Simulation summary

hafnium phosphide (HfP) [#187] was studied in r2SCAN, where its E_form equals -1.24 eV atom⁻¹.
GaOF [#31] was studied in r2SCAN+D4, where its E_form equals -2.45 eV atom⁻¹.
Li2PtSb [F-43m] was studied in r2SCAN, where its E_form equals -0.74 eV atom⁻¹.
CsAgPdCl6 [#216] was studied in HSE06, where its E_form equals -0.82 eV atom⁻¹.
Cu3TaTeSe3 [#160] was studied in r2SCAN, where its E_form equals -0.53 eV atom⁻¹.
Within r2SCAN, Ti3SnC2 [#164] is found to have an E_form of -0.86 eV atom⁻¹.
Within r2SCAN+rVV10, Na2CdGeS4 [#82] is found to have an E_form of -0.93 eV atom⁻¹.
Ta2O3BrCl3 [C2/m] was studied in r2SCAN+D4, where its E_form equals -2.27 eV atom⁻¹.